compound  symmetry  theory  formation enthalpy [eV per atom]
CsKMn2P2  P4/nmm  r2SCAN  -0.68
AuRbCl3  P2_1/c, no. 14  r2SCAN+rVV10  -1.26
Cu3KS2  P-3m1, no. 164  HSEsol  -0.62
BiTmBa2O6  C2/m, no. 12  PBE  -2.44
Al2Hg3Cl8  P-1, no. 2  r2SCAN+D4  -1.36
LiMnS2  I-42d  r2SCAN  -1.03
LaOs2Be2  I4/mmm  r2SCAN+rVV10  -0.02
Ba5Bi3  P63/mcm  r2SCAN  -1.15
OsNiSi  P-62m, no. 189  r2SCAN  -0.17
CuPN2  Pna2_1, no. 33  r2SCAN  -0.24
Zn2MgSe3  I-4m2, no. 119  r2SCAN  -1.04
Re4ScSi2  P4_2/mnm, no. 136  PBEsol  -0.46